Simulation summary

cubic NiAl (nickel monoaluminide) in Pm-3m, (110)[001] shear test under a steady hydrostatic tensile preload of 2 GPa, otherwise free to deform, stress and strain zeroed after preloading; r2SCAN (remark: past the first instability in r2SCAN); relative change in shear-plane spacing at 21% shear strain: 6.4 %; relative change in shear-plane spacing at 24.5% shear strain: 7.9 %; relative change in shear-plane spacing at 28% shear strain: 9.6 %; relative change in shear-plane spacing at 31.5% shear strain: 11.2 %
*CH3NCHC(CH2)O decomposition to *CH3NCH + *CH2CO over the Ni/Si-terminated (010) facet of NiSi (lattice constants b < a < c); rev-vdW-DF2 (remark: this method missed its lab check); intrinsic activation energy of the surface step, from the adsorbed reactant: 1.28 eV